Calculated properties

[SOGGA] tetragonal Hg4ZnSeTe4 in No. 119, -2% biaxial strain in the (001) plane: ΔE vs. the undeformed cell = 3.622 meV/atom, mean in-plane normal stress in the tension-positive convention = -0.912 GPa
[PBEsol] orthorhombic BaCr2O5 in No. 59, +4.5% uniaxial strain along [001]: ΔE vs. the undeformed cell = 3.392 meV/atom, σ (uniaxial, tension positive) = 1.831 GPa